Simulation summary

Task: estimate the r2SCAN+rVV10 result for a neutral Sr-on-Pb antisite in SrPb2O2Cl2 [C2/m] (28-atom cell).
Answer: mean outward relaxation of the nearest neighbours around the defect 0.063 Å and maximum atomic displacement in the host lattice 0.500 Å

Q: What does r2SCAN+D3(BJ) give for a two-dimensional crystal of SnVTiS6 [R3, No. 146] (2 layers) (remark: doubtful: the cells may differ in a second way, such as a distortion that only some of them made, so their differences needn't come from the stated change)?
A: The cleaving energy is 0.38 J/m^2.

Q: What does r²SCAN give for a (001)-oriented surface of PtCo [P4/nmm, No. 129] (21.7 Å film)?
A: The workfunction is 5.51 eV.

Q: What does r²SCAN give for a (100)-oriented surface of MoWTa [Fmm2, No. 42] (6.4 Å film)?
A: The workfunction is 3.97 eV.

Q: What does MS0 give for the (101) surface of WNi3Zn2 [P4/mmm] (5.1 Å film)?
A: The density of states within about 0.2 eV of the Fermi energy is 0.761 states/eV per atom.

Task: estimate the PBEsol+D3 result for Sr2SiGeH12 [R-3m, No. 166].
Answer: atomic volume 9.5 Å^3/atom

Task: estimate the r²SCAN result for Si substituting for P in Sn3PO4F3 [R3] (1 in 4).
Answer: a-axis lattice constant 11.85 Å, lattice parameter c 4.612 Å, ⟨d⟩ from the doped site to its 4 NNs 1.632 Å and change in cell volume per atom -2.311 %

Task: estimate the r2SCAN+SOC result for the (11-20) surface of Ca2AgAuAs2 [P-6m2] (4.4 Å film) (remark: doubtful: it includes the strain energy of another functional's geometry).
Answer: specific surface energy 0.87 J/m^2